Si diffusion along the Σ13 (31-40)[0001] symmetric tilt grain boundary in hcp Ru by RPBE (remark: the same calculation in r2SCAN missed its lab check) -> activation energy including any defect formation (along [0001]) 2.52 eV, activation energy including any defect formation (along [5-720]) 3.20 eV, activation energy in the easiest direction minus the bulk's -1.49 eV, activation energy in the easiest direction minus the bulk's, plus the segregation energy -2.86 eV
Ru diffusion along the Σ3 (111)[1-10] symmetric tilt grain boundary in fcc Rh by PBEsol (remark: the same calculation in r2SCAN missed its lab check) -> activation energy including any defect formation (along [1-10]) 3.92 eV, activation energy including any defect formation (along [11-2]) 3.92 eV
C diffusion in bulk Mo by PBEsol (remark: the same calculation in r2SCAN missed its lab check) -> activation energy including any defect formation 1.33 eV
B diffusion along the Σ11 (113)[1-10] symmetric tilt grain boundary in bcc W by r2SCAN (remark: this method missed its lab check) -> activation energy including any defect formation (along [1-10]) 2.32 eV, activation energy including any defect formation (along [33-2]) 5.62 eV, activation energy in the easiest direction minus the bulk's 0.63 eV, activation energy in the easiest direction minus the bulk's, plus the segregation energy -3.85 eV
grain boundary diffusion of H along the Σ7 (321)[1̄11] symmetric tilt boundary in fcc Ir by RPBE (remark: the same calculation in r2SCAN missed its lab check) -> activation energy including any defect formation (along [-111]) 0.21 eV, activation energy including any defect formation (along [1-45]) 0.38 eV, activation energy in the easiest direction minus the bulk's -0.10 eV, activation energy in the easiest direction minus the bulk's, plus the segregation energy -0.78 eV
Sn diffusion in bulk Cu by RPBE (remark: the same calculation in r2SCAN missed its lab check) -> activation energy including any defect formation 1.46 eV